{"compound": "diffusion of the interstitial H along the Σ19 (331)[1-10] symmetric tilt grain boundary in diamond-cubic Si", "system": "charge state of the defect: 0", "method": "r²SCAN", "remark": "not checked against measurements", "segregation energy from the same defect in bulk Si (negative if bound) [eV]": -0.44}